First-principles data

(Al, P) co-doped rutile TiO2 with 1 Al and 1 P on Ti sites in 8 formula units (lowest arrangement found, stress-free, space group P1, the ideal rutile cell's axes a ≤ b) was studied in DFT (PBEsol) (remark: not checked against measurements), where its unit-cell edge length a equals 4.567 angstrom, its lattice constant b equals 4.627 angstrom, its c-axis length equals 2.927 angstrom, its volume per formula unit equals 30.90 Å³ and its maximum lattice angle deviation from 90° equals 1.7 degrees.